Formula & Case & Functional & Remark & abs(ΔE) between the two domains [eV] \\
\hline
V_O–La_Hf defect associate at the (011) wall between head-to-tail 90° domains in polar Pca2₁ HfO2 & a twin that exchanges b and c, by the operation (a,c,b), charge +1, defect at (0, 0, 0) and (0.25, -0.25, -0.25) of the non-polar parent's cell, 3-fold O site, one defect per 74 Å² of wall & PBEsol on r2SCAN+rVV10 geometries & not checked against measurements; the periodic cell distorts the wall's potential step; uncorrected for its images' field, which can attract the wall & 0.000 \\
O vacancy at the 180° domain wall on (100) in polar orthorhombic (Pca2₁) HfO2 & no sign change of the tetragonal X_2⁻ mode, polar layers in register, net charge +2, defect at fractional position (0.25, 0.25, 0.25) of the nonpolar parent, O site with CN = 4, wall area 51 Å² per defect & HSE06 on r2SCAN+rVV10 geometries & not checked against measurements; uncorrected for its images' field, which can attract the wall & 0.017 \\
Y substituting for Hf paired with an O vacancy at the 180° domain wall on (100) in polar orthorhombic (Pca2₁) HfO2 & wall conserving the tetragonal pattern and polar-layer registry, q = +1 complex involving a 3-coordinate O site, at (0, 0, 0) and (0.25, -0.25, 0.25) in the paraelectric parent cell, one per 51 Å² of wall & HSE06 on r2SCAN+rVV10 geometries & not checked against measurements; the defect changes its form as the wall passes; uncorrected for its images' field, which can attract the wall & 0.124 \\
Al substituting for Hf paired with an O vacancy at the 180° domain wall on (100) in polar orthorhombic (Pca2₁) Hf0.5Zr0.5O2 & reversal of the tetragonal pattern without a polar-layer shift, cations ordered on alternate planes normal to c, one defect of charge +1 per 51 Å² of wall, at (0, 0, 0) and (-0.25, -0.25, -0.25) of the nonpolar prototype cell, O site in 3-fold coordination & r2SCAN+rVV10 & not checked against measurements; the defect changes its form as the wall passes; the defect's form is only metastable; uncorrected for its images' field, which can attract the wall & 0.117 \\
Gd substituting for Hf paired with an O vacancy at the 180° domain wall on (010) in polar orthorhombic (Pca2₁) HfO2 & wall conserving the tetragonal pattern and polar-layer registry, q = +1 complex involving a 3-coordinate O site, at (0, 0, 0) and (0.25, -0.25, -0.25) in the paraelectric parent cell, one per 53 Å² of wall & LDA on r2SCAN+rVV10 geometries & not checked against measurements; the defect's form is only metastable; uncorrected for its images' field, which can attract the wall; the defect changes its form as the wall passes & 0.155 \\